DFT results

When the reaction [C4H12NSi]* + Ru(tmm)(CO)3 → [C4H12NSi]Ru(tmm)(CO)2* + CO (Ru(tmm)(CO)3 = tricarbonyl(trimethylenemethane)ruthenium) at a full inhibitor layer of bis(dimethylamino)dimethylsilane (bound by SiMe2(NMe2)2 + H* → SiC4H12N* + C2H7N; 2.0 per nm²) on β-Si₃N₄(0001) with mixed OH/NH termination (6.0 and 6.0 groups per nm², respectively) (1.50 nm² cell, gas at 10 Pa) is calculated with transition-state theory on HSE06-D3(BJ)//r²SCAN+rVV10 (remark: not checked against measurements; the slab has a lower form; with estimated vibrations), the Arrhenius activation energy of desorption of the gaseous product (250 °C) is 0.15 eV and the log10 of the rate constant of desorption of the gaseous product in s⁻¹ (250 °C) is 12.8.
We ran transition-state theory on ωB97M-V//r²SCAN+rVV10 on the reaction O-H* + SiH4 → O-SiH3* + H2 on amorphous HfO₂ with 6.7 OH per 100 Å² of surface (1.19 nm² cell, gas at 10 Pa) (remark: not checked against measurements; one patch of a glass that a learned potential made) and found that its Arrhenius activation energy of desorption of the gaseous product (250 °C) is 0.03 eV and its log10 of the rate constant of desorption of the gaseous product in s⁻¹ (250 °C) is 12.4.
We ran transition-state theory on rev-vdW-DF2//r²SCAN+rVV10 on the reaction [C2H2N3]* + Mo(CO)6 → [C2H2N3]Mo(CO)5* + CO at a full inhibitor layer of 1,2,4-triazole (bound by triazole + OH* → C2H2N3* + H2O; 3.4 per nm²), less one molecule per cell, on amorphous SiO2 with 4.1 OH per nm² (1.45 nm² cell, gas at 10 Pa) (remark: not checked against measurements; one patch of a glass that a learned potential made; the slab has a lower form; with estimated vibrations) and found that its Arrhenius activation energy of desorption of the gaseous product (250 °C) is 0.20 eV and its log10 of the rate constant of desorption of the gaseous product in s⁻¹ (250 °C) is 11.6.
When the reaction O-H* + MoO2Cl2 → O-MoO2Cl* + HCl at a full inhibitor layer of pyrrole (bound by pyrrole + OH* → C4H4N* + H2O; 2.7 per nm²), less one molecule per cell, on amorphous Al₂O₃ with 7.2 OH per 100 Å² of surface (1.11 nm² cell, gas at 10 Pa) is calculated with transition-state theory on optB88-vdW//r²SCAN+rVV10 (remark: not checked against measurements; one patch of a glass that a learned potential made; the slab has a lower form; with estimated vibrations), the Arrhenius activation energy of desorption of the gaseous product (400 °C) is 0.41 eV and the log10 of the rate constant of desorption of the gaseous product in s⁻¹ (400 °C) is 12.0.